DFT results

crystal & space group & method & remark & ΔE_mix vs. P42/mnm TiO2 and P42/mnm HfO2 [meV per atom] \\
\hline
HfTi3O8 & Immm & LAK & doubtful: it includes the strain energy of another functional's geometry & 16.52 \\